| compound | space group | functional | result |
|---|---|---|---|
| CaTi3N4 | R-3m | r²SCAN | lowest plasma frequency of any direction 3.28 eV; highest plasma frequency of any direction 4.00 eV; plasma frequency along a 4.00 eV; plasma frequency along b 4.00 eV; plasma frequency along c 3.28 eV; root-mean-square Fermi velocity 4.79 10⁵ m/s |
| Hf3InN | Cmcm | r²SCAN | lowest plasma frequency of any direction 2.29 eV; highest plasma frequency of any direction 5.27 eV; plasma frequency along a 5.27 eV; plasma frequency along b 2.29 eV; plasma frequency along c 3.16 eV; root-mean-square Fermi velocity 4.83 10⁵ m/s |
| CsHo2Te3 | R3m | GGA-PBEsol | lowest plasma frequency of any direction 0.31 eV; highest plasma frequency of any direction 3.39 eV; root-mean-square Fermi velocity 6.01 10⁵ m/s; resistivity times mean free path 39.0 10⁻¹⁶ Ω m²; resistivity times mean free path, along the best axis 26.1 10⁻¹⁶ Ω m²; spin polarisation of the current, negative for the minority spin 0.00 % |
| orthorhombic platinum silicide | Pnma | r²SCAN | lowest plasma frequency of any direction 4.59 eV; highest plasma frequency of any direction 5.00 eV; plasma frequency along a 5.00 eV; plasma frequency along b 4.94 eV; plasma frequency along c 4.59 eV; root-mean-square Fermi velocity 7.83 10⁵ m/s |
| Ti5Pt3 | P63/mcm | GGA-PBEsol | lowest plasma frequency of any direction 1.79 eV; highest plasma frequency of any direction 3.58 eV; plasma frequency along a 1.79 eV; plasma frequency along b 1.79 eV; plasma frequency along c 3.58 eV; root-mean-square Fermi velocity 1.99 10⁵ m/s |
| Li3CuS8 | R-3 | r²SCAN | lowest plasma frequency of any direction 3.20 eV; highest plasma frequency of any direction 3.21 eV; plasma frequency along a 3.21 eV; plasma frequency along b 3.21 eV; plasma frequency along c 3.20 eV; root-mean-square Fermi velocity 3.57 10⁵ m/s |